First-principles data

Within SevenNet-0 (machine-learned potential), MnRh2Cu6 in C2/m is found to have a cell volume per atom of 12.7 Å³/atom.
Within HSE06+D3, 1T-PtS2 in P-3m1 (+2% biaxial strain in the (10-10) plane) is found to have a calculated smallest direct gap of 1.641 eV, a directional harmonic mean hole mass ⟨1/mh*⟩⁻¹ of 0.566 m0, an energy relative to the unstrained structure of 5.102 meV per atom and a mean in-plane stress σ∥ (positive = tensile) of 2.268 GPa.
Within PBEsol+DMFT, FeRhNi4 in Amm2 (+2% biaxial strain in the (001) plane) is found to have a largest persistent d-electron local moment in the paramagnet of 2.626 μ_B and a maximum instantaneous local moment of a d shell of 2.833 μ_B.
Within PBEsol+D3, Cd6S2Se3Te in Pm (under uniaxial strain of -1.6% in the [001] direction) is found to have a me* of 0.07 m0.
C14H24Sn2 in C2/m was studied in PET-OMAD-S+D3(BJ) (machine-learned potential), where its cell volume per atom equals 10.1 Å³/atom.
Within TM, Ba3ScO in Pm-3m is found to have a D(E) averaged from about 0.2 eV below to about 0.2 eV above EF of 1.703 states/eV per atom.
Within DFT (r2SCAN), cubic BaFeO3 (under uniaxial strain of +1.2% in the [001] direction) is found to have a ρ_calc of 6.515 g/cm^3, a mean NN distance of 2.132 Å, a d_min(O–first shell) of 1.963 Å, a largest O–ligand distance in the first coordination shell of 1.994 Å and a mean lateral strain ε_lat of -0.387 %. In experiments on unstrained BaFeO3 (perovskite type), the density is 6.303 g/cm³ (X-ray cell volume).
Within DFT (r2SCAN), ZnSiO3 (zinc metasilicate) in R32 (biaxially strained by -0.5% in the (0001) plane) (remark: doubtful) is found to have a directional harmonic mean hole mass ⟨1/mh*⟩⁻¹ of 1.292 m0.
Within rMS-RPBEl, Ta5WMn4 in P4/mmm (remark: doubtful: it includes the strain energy of another functional's geometry) is found to have a heat of formation of -0.21 eV atom⁻¹.
Within PET-OMat-S (machine-learned potential), YAu3Si2 in P6/mmm is found to have an elastic constant C11 of 81.75 GPa, an elastic constant C12 of 110.1 GPa, an elastic constant C13 of 90.85 GPa, an elastic constant C33 of 172.8 GPa and an elastic constant C44 of -3.19 GPa.
Within GLLB-SC, C12H14Cl4N4O2Pt in P-1 is found to have a me* of 4.04 m0.
Within hybrid DFT (HSE06), a nanosheet of USbAsO6 (biaxial strain ε∥ = +2%) is found to have a calculated smallest direct gap of 3.719 eV, an energy relative to the unstrained structure of 4.476 meV per atom and a mean in-plane stress (σxx + σyy)/2 (negative in compression) of 1.130 N/m.
Within DFT (r2SCAN), GaAlSTeSe in P1 (P1-ordered, unlike-pair fraction 43%) is found to have a cell volume per atom of 26.8 Å³/atom.
Within WC, In8Al2P8BiSb in Pm (remark: doubtful: it includes the strain energy of another functional's geometry) is found to have a heat of formation of -0.18 eV atom⁻¹.
MoFe4Au in F-43m (biaxially strained by -1% in the (001) plane) was studied in DFT-PBEsol (remark: doubtful), where its ρ_calc equals 11.81 g/cm^3, its mean NN distance equals 2.458 Å, its d_min(Au–first shell) equals 2.734 Å, its largest Au–ligand distance in the first coordination shell equals 2.868 Å and its relative change in the (001) interplanar spacing equals 0.950 %.
Within DFT (r2SCAN), SnCd4Se4Te in R3m (+2.4% equibiaxial strain in (0001), other strain components zero) is found to have a D(E) averaged from about 0.2 eV below to about 0.2 eV above EF of 0.126 states/eV per atom, an energy relative to the unstrained structure of 11.04 meV per atom and a mean in-plane stress σ∥ (positive = tensile) of 3.075 GPa.
Within PBEsol0, Ag2HgSnSTe3 in Cm (+0.8% biaxial strain in the (010) plane) is found to have a calculated VBM–CBM gap of 0.91 eV.
Pt6GaGe in I-42m (+1.6% biaxial strain in the (001) plane) was studied in hybrid DFT (HSE06), where its cell volume per atom equals 15.2 Å³/atom.
ScSe in P63/mmc was studied in PET-OMat-S (machine-learned potential), where its VRH shear modulus G equals 41.06 GPa, its Young's modulus (Voigt–Reuss–Hill average) equals 105.5 GPa, its elastic constant C11 equals 115.5 GPa, its elastic constant C12 equals 42.97 GPa, its elastic constant C13 equals 75.74 GPa and its elastic constant C33 equals 137.7 GPa.
Within hybrid DFT (HSE06), Ge5Si10C in P3m1 (biaxially strained by -1% in the (0001) plane) is found to have a D(E) averaged from about 0.4 eV below to about 0.4 eV above EF of 0.026 states/eV per atom.
Eu4Sb2O in I4/mmm (biaxially strained by +2.4% in the (001) plane) was studied in hybrid DFT (HSE06), where its largest local spin magnetic moment μ_spin equals 6.734 μ_B.
Within DFT-PBEsol, TaMnPd6 in P4/mmm is found to have a ρ_calc of 12.39 g/cm^3, a mean NN distance of 2.735 Å, a lattice parameter a of 5.501 Å, a c of 3.872 Å and a mean bond length between the Pd site and its 12 nearest neighbours of 2.746 Å.
Within DFT (LDA), Cu2PbGeS2Se2 in C2 (remark: doubtful: it includes the strain energy of another functional's geometry) is found to have a heat of formation of -0.29 eV atom⁻¹.
Within AM05, BaSr2Sc4O9 in R-3m (remark: doubtful: it includes the strain energy of another functional's geometry) is found to have a heat of formation of -3.21 eV atom⁻¹.